First-principles data

Ir2CoMoZr2Si3 (No. 38) by r²SCAN => calculated bandgap 0.00 eV
CoAuSn (I4/mmm), at 12 GPa by vdW-DF3-opt1 => calculated bandgap 0.00 eV
SbTeSe3 (No. 11) by r²SCAN+D4 => calculated bandgap 0.00 eV
Zn5Cd2S7 (No. 160) by r²SCAN => calculated bandgap 2.00 eV
MoSi2-type AlAu2 by sX-LDA => calculated bandgap 0.00 eV; vs measured: AlAu2 (phase not stated): band gap 0 eV (metallic, no gap)
RhMnAsO (No. 59), spins parallel by LDA => calculated bandgap 0.00 eV
ZrSe2 (P4/nmm), on the lattice of PuSe2 by HISS => calculated bandgap 0.00 eV; vs measured: unstrained ZrSe2 (P-3m1): band gap 1.2 eV
SO3 (No. 14), +2% biaxial strain in the (001) plane by HSE06+D3(BJ) => calculated bandgap 7.42 eV
InAl2As3 (Imm2) by GW (G₀W₀@PBE) => calculated bandgap 1.89 eV
Al2MgSe4 (No. 82) by HSE06 => calculated bandgap 3.73 eV
Sc4YN5 (No. 166), +2% uniaxial strain along [1-100], other dimensions held by PBEsol => calculated bandgap 0.00 eV
Sb2Se (No. 12) by HSE06 => calculated bandgap 0.00 eV